We ran r2SCAN on a Ga atom (bonded to 5 O; 3.34 Å from the defect) at an O vacancy holding two H (charge 0; as two H on metals; the missing O was bonded to 1 In and 2 Ga; nearest metals Ga at 1.6 Å, In at 2.2 Å, Ga at 2.5 Å, Zn at 2.9 Å and Ga at 3.6 Å) in a-InGaZnO<sub>4</sub> at a low density of 5.53 g/cm³ (remark: not checked against measurements; a learned potential made the glass; with the core hole its sign may differ) and found that its initial-state Ga 1s binding-energy shift (relative to its element's mean in the defect-free film) is -0.22 eV and its initial-state Ga 1s binding-energy shift (relative to the same atom without the defect) is -0.64 eV.